DFT results

compound & space group & functional & result \\
\hline
Cu2Sr3P4 & No. 12 & DFT (r2SCAN) & interband contribution to ε2 at 0.5 eV 30; interband contribution to ε2 at 0.75 eV 25; interband contribution to ε2 at 1 eV 19; interband contribution to ε2 at 1.25 eV 7.7; interband contribution to ε2 at 1.5 eV 5.6; interband contribution to ε2 at 2 eV 9.4 \\
PbVF6 & P-1 & r2SCAN+U & hole mass 7° off [111] 1.9 m_e; m* of holes at 9° from the a-axis 2.7 m_e; hole mass 11° off [01−1] 25 m_e \\
Ba2SnS3F2 & Pnma & DFT (r2SCAN) & energy offset between the first and second valence bands 0.00 eV \\
C6H16N6O10Zn & No. 15 & r2SCAN+rVV10 & average QTAIM atomic volume of Zn 9.3 Å³; average QTAIM atomic volume of C 4.8 Å³; average QTAIM atomic volume of O 16.3 Å³; average QTAIM atomic volume of N 16.8 Å³; average QTAIM atomic volume of H 2.4 Å³ \\